## 4H-SiC [P63mc], Al on C's site, 4H polytype, hexagonal (h) C site, charge +3, 2 unpaired electrons, Al relaxed off the site, like an interstitial beside a vacancy, no free-carrier scattering, 1e20 defects/cm³
r²SCAN + T-matrix and Boltzmann transport results
remark: this method missed its lab check on dopants that give free carriers; the defect's scattering is probably a little low; leaves out scattering by the defect's spin or reorientation
mean phonon-defect scattering rate τ⁻¹ at a frequency of 2 THz: 1.2 ns⁻¹
mean phonon-defect scattering rate τ⁻¹ at a frequency of 3 THz: 8.9 ns⁻¹
mean phonon-defect scattering rate τ⁻¹ at a frequency of 4 THz: 60 ns⁻¹
mean phonon-defect scattering rate τ⁻¹ at a frequency of 6 THz: 300 ns⁻¹
mean phonon-defect scattering rate τ⁻¹ at a frequency of 8 THz: 210 ns⁻¹
mean phonon-defect scattering rate τ⁻¹ at a frequency of 12 THz: 190 ns⁻¹

## wet-etch step in which aqueous F⁻ with NH4⁺ cleaves the Si-Si bond of SiH2(OH)-SiH3 (cluster model of Si), 3 further explicit waters, etchant at 1 mol/L, its parts already together, associative path
LC-ωPBE-D3(BJ)/SMD//B3LYP-D4 results
remark: this method missed its lab check; the change with temperature is unreliable
log10 of the per-bond transition state theory rate in s⁻¹ at 80 °C with 1 M preformed etchant complex: 0.2

## C [Fd-3m], N on C's site next to interstitial H, net spin 1 μB at charge +1 and 0 μB at charge 0
r²SCAN + one-dimensional multiphonon theory with HSE06 coupling results
remark: such values missed their lab check badly, and real capture can be far faster
hole capture cross section by direct multiphonon emission at 300 K for the defect in charge state 0: 1.5e-15 cm²

## α-cristobalite SiO2(101) with a single-silanol surface concentration of 4.9 × 10¹⁴ cm⁻², reaction Zn-O-H* + SiH3(NiPr2) → Zn-O-SiH3* + HNiPr2 (next cycle's ligand exchange; following O-H* + ZnMe2 → O-ZnMe* + CH4 and then O-ZnMe* + H2O → O-Zn(OH)* + CH4; the grafted Zn is bonded to one O and one OH of the surface), 1.63 nm² cell
rev-vdW-DF2//r²SCAN+rVV10 results
remark: r2SCAN+rVV10 missed its lab check on barriers; a barrierless path may exist; a lower path may exist; the reference surface relaxed to a lower form
transition-state energy above the adsorbed reactants: 0.46 eV
transition-state energy relative to the separated reactants: -0.27 eV
reverse activation barrier Ea,r with respect to the adsorbed products: 0.68 eV
overall ΔE‡ including the desorption step (greatest rise from any state to any that follows it): 0.46 eV

## hydroxylated anatase TiO2(001), with 4.7 terminal OH per nm², Si atom (bonded to 3 H and N; one of 2 alike) of intact adsorbed trisilylamine, coverage 0.78 per nm²
PBEsol ΔSCF on r²SCAN+rVV10 geometries results
remark: not checked against measurements; the real surface's full reconstruction is left out
Si 2p3/2 core-level shift with respect to gaseous SiH3(NSi2H6) (its Si bound to 3 H and N): -0.76 eV

## amorphous oxide of Ga and Zn in the atomic ratio 2:1, O atom (bonded to 3 Ga; 3.27 Å from the defect) at interstitial H (charge +1; as a hydroxyl; nearest metals Ga at 2.4 Å, Zn at 2.5 Å, Zn at 2.6 Å, Ga at 2.7 Å and Ga at 3.0 Å)
HSE06 on r²SCAN geometries results
remark: such values missed their lab check; a learned potential made the glass; includes a lasting rearrangement of the glass
oxygen-17 quadrupolar coupling C_Q: 5.84 MHz

## HF(aq) + In(OH)2(NHInCl2(H2O))(H2O)(aq) → In(OH)2(NH2)(H2O)(aq) + InFCl2(H2O)(aq), undissociated molecules at 1 mol/L in pure water, no explicit solvent
ωB97M-V/C-PCM//B3LYP-D4 results
remark: checked against only a few measurements
ΔG at 25 °C: -19.8 kJ mol⁻¹

## amorphous oxide of In and Ga in the atomic ratio 1:1, O atom (bonded to 1 In and 2 Ga; 3.35 Å from the defect) at interstitial H (charge +1; as a hydroxyl; nearest metals Ga at 2.3 Å, Ga at 2.4 Å, Ga at 2.7 Å, Ga at 2.8 Å and In at 2.9 Å)
HSE06 on r²SCAN geometries results
remark: such values missed their lab check; a learned potential made the glass
oxygen-17 quadrupolar coupling C_Q: 5.58 MHz

## amorphous Ga-Zn oxide (Ga:Zn = 1:2), O atom (bonded to 2 Ga and 1 Zn at 1.84 to 1.95 Å), defect-free, quenched sample 7
DFT-r2SCAN results
remark: such values missed their lab check; a learned potential made the glass
oxygen-17 quadrupolar coupling C_Q: 4.52 MHz
electric field gradient asymmetry parameter: 0.46

## (benzene)(1,3-cyclohexadiene)ruthenium adsorbed on bare Ru(0001), coverage 0.99 per nm², intact
r²SCAN+rVV10 results
remark: partly dissociated, with a bond stretched by over 18%
slab deformation energy: 0.41 eV

## N on O's site near the interface of SiO2 on the polar faces of 4H-SiC, 0.9 Å into the amorphous SiO2 from interface 1, the Si face, (0001), of 4H-SiC against SiO2, at a site bonded to 2 Si, Fermi level at the VBM of 4H-SiC, against N2 molecules and O2 molecules
HISS results
remark: one site in one model; its rebonding leaves an atom further out short of a bond; not converged with the cell's size; not checked against measurements
E^f (q = +2): 5.45 eV

## germanium-I, defect pair of aluminum on a lattice site and nitrogen on a lattice site (Al_Ge–N_Ge), in its lowest form at each charge
DFT-HSE06 results
ΔE^f (q = -2, EF = Ev, hydrostatic, ΔV/V0 = -1.5%): -135 meV
ΔE^f (q = -2, EF = Ev, hydrostatic, ΔV/V0 = +1.5%): 121 meV
change in defect formation energy at +2% biaxial strain in the (001) plane, most favorable orientation, charge state -2, Fermi level at the VBM: -219 meV
formation energy at -1% strain under [110] uniaxial stress relative to the unstrained crystal, charge state -2, energetically most favourable orientation, Fermi level at the valence band maximum: -264 meV
formation energy at +1% strain under [110] uniaxial stress relative to the unstrained crystal, charge state -2, energetically most favourable orientation, Fermi level at the valence band maximum: -120 meV

## wurtzite GaN with Mg on 16.7% of the cation sites and Hf on 16.7% of the cation sites, (0001) film at -2% biaxial strain, one quasi-random Ga32Mg8Hf8N48 cell, lowest unconstrained path found for polarization reversal in 48 formula units
HSE06 on r²SCAN+rVV10 geometries results
theoretical band gap (at the transition state): 2.81 eV

## wurtzite gallium nitride [No. 186], defect pair of interstitial nitrogen and interstitial nitrogen (N_i–N_i), charge +1, C1 symmetry, local vibrational mode: the 7th highest of 7, in a phonon gap
DFT-r2SCAN results
remark: its lab check passed, but had no case like this
harmonic wavenumber shift Δν for double ¹⁵N-for-¹⁴N substitution of the defect's two nitrogen atoms: -3.7 1/cm

## rhombohedral lithium niobate [No. 161], substitutional bromine impurity at the oxygen site (Br_O), with the pure elements as reservoirs
DFT-HSE06 results
remark: an unsure finite-size correction; a lower state may be missing; not checked against measurements
defect formation energy of the +7 charge state for EF at the valence band edge: -8.72 eV

## BaTiO3 in the perovskite structure with 4 Ca and 4 Zr substituting for Ba and Ti, respectively, per 8 f.u., one quasi-random cell, stress-free, space group P1
HSE06 on r²SCAN+rVV10 geometries results
remark: not checked against measurements
theoretical band gap: 4.14 eV